DFT results

free-standing (100) slab of polar orthorhombic (Pca21) HfO2 with 6 cation layers, polar along c, each face carrying 2 H2O per 25 Å² surface cell; HSE06 on r2SCAN+rVV10 geometries (remark: not checked against measurements; sensitive to the arrangement of H); absolute value of the vacuum-level discontinuity across the film: 0.01 eV; ionization potential change ΔI compared with the bare slab (bulk valence band top to vacuum level, both faces averaged): -1.82 eV
free-standing (100) slab of polar orthorhombic (Pca21) ZrO2 with 6 cation layers, polar along c, each face carrying 2 HF per 26 Å² surface cell; HSE06 on r2SCAN+rVV10 geometries (remark: not checked against measurements; sensitive to the arrangement of H); absolute value of the vacuum-level discontinuity across the film: 0.00 eV; ionization potential change ΔI compared with the bare slab (bulk valence band top to vacuum level, both faces averaged): -0.12 eV
(001)-cut slab of θ-Al2O3 (C2/m) with 6 cationic layers and vacuum on both sides, 1 NH3 adsorbed per side per 34 Å², (2×1) surface unit cell, indices of the 11.8 × 2.9 × 5.6 Å bulk cell; r2SCAN+rVV10 (remark: not checked against measurements; sensitive to the arrangement of H); absolute value of the vacuum-level discontinuity across the film: 0.00 eV; ionization potential change ΔI compared with the bare slab (bulk valence band top to vacuum level, both faces averaged): -1.12 eV
a free-standing (111) film of 5 cation layers cut from monoclinic (P21/c) Hf0.5Zr0.5O2, Hf and Zr in alternate planes, with 4 HF taken up on each face per 49 Å² cell; r2SCAN on r2SCAN+rVV10 geometries (remark: not checked against measurements; sensitive to the arrangement of H); absolute value of the vacuum-level discontinuity across the film: 0.05 eV